DFT results

r²SCAN+rVV10 run on C15H15IN2O4 (No. 9) finished: conduction-band effective mass = 28.00 mₑ
r²SCAN+rVV10 run on Zn4(P2S6)3 (C2/m) finished: conduction-band effective mass = 2.40 mₑ
DFT (r2SCAN) run on Rb3SrPb2F9 (No. 164) finished: conduction-band effective mass = 0.97 mₑ
DFT (r2SCAN) run on Ba5Sb2O9(O2) (C2/c) finished: conduction-band effective mass = 0.90 mₑ
DFT (r2SCAN) run on NaLi2Bi (No. 225) finished: conduction-band effective mass = 0.27 mₑ
r²SCAN+rVV10 run on Cs2SnSeS2 (C2/m) finished: conduction-band effective mass = 0.54 mₑ
r²SCAN+U+rVV10 run on NaPbMnCl6 (No. 5) finished: conduction-band effective mass = 2.50 mₑ
r²SCAN+rVV10 run on Mg3BiSb (No. 11) finished: conduction-band effective mass = 0.32 mₑ
r²SCAN+rVV10 run on C2H6TeSBr4 (P-1) finished: conduction-band effective mass = 0.67 mₑ
r²SCAN+rVV10 run on C24H38Br2NiO2P2 (No. 2) finished: conduction-band effective mass = 12.00 mₑ
r²SCAN+rVV10 run on C13H11CdNO7 (No. 2) finished: conduction-band effective mass = 9.60 mₑ
DFT (r2SCAN) run on TiCrRuAl (No. 216) finished: conduction-band effective mass = 0.88 mₑ
r²SCAN+rVV10 run on K2ThSe3 (C2/m) finished: conduction-band effective mass = 0.92 mₑ
DFT (r2SCAN) run on Na2In(CO3)(PO4) (P21/m) finished: conduction-band effective mass = 0.63 mₑ
r²SCAN+rVV10 run on TlUO3Cl (P21/m) finished: conduction-band effective mass = 24.00 mₑ
DFT (r2SCAN) run on Sr2NdCu2NbO8 (No. 140) finished: conduction-band effective mass = 1.00 mₑ
hybrid DFT (HSE06) run on V5S4 (No. 87) finished: conduction-band effective mass = 1.20 mₑ
DFT (r2SCAN) run on LiPm2OsO6 (No. 14) finished: conduction-band effective mass = 3.60 mₑ
DFT (r2SCAN) run on MgCrPuO6 (No. 14) finished: conduction-band effective mass = 12.00 mₑ
r²SCAN+rVV10 run on RaTlBi (No. 156) finished: conduction-band effective mass = 0.30 mₑ
r²SCAN+rVV10 run on C23H38N2O (No. 5) finished: conduction-band effective mass = 1.40 mₑ
r²SCAN+rVV10 run on K2Cu2ZrTe4 (No. 21) finished: conduction-band effective mass = 0.64 mₑ
DFT (r2SCAN) run on Ba2GeO4 (No. 62) finished: conduction-band effective mass = 0.55 mₑ
r²SCAN+U+rVV10 run on Tl2CoBr2F2 (C2/m) finished: conduction-band effective mass = 18.00 mₑ
DFT (r2SCAN) run on SrGaGeH (P3m1) finished: conduction-band effective mass = 0.27 mₑ
DFT (r2SCAN) run on CoMnCr4S8 (No. 216) finished: conduction-band effective mass = 1.40 mₑ
DFT (r2SCAN) run on Na2Ca2WO6 (C2/m) finished: conduction-band effective mass = 2.90 mₑ
DFT (r2SCAN) run on CaZn2As2 (No. 164) finished: conduction-band effective mass = 0.19 mₑ
DFT (r2SCAN) run on Ba4MnGa2S6F4 (No. 64) finished: conduction-band effective mass = 5.30 mₑ
DFT (r2SCAN) run on NaScF4 (P31) finished: conduction-band effective mass = 12.00 mₑ
DFT (r2SCAN) run on SrCuTiSe3 (Cmcm) finished: conduction-band effective mass = 1.30 mₑ
DFT (r2SCAN) run on Bi25VO40 (No. 5) finished: conduction-band effective mass = 0.73 mₑ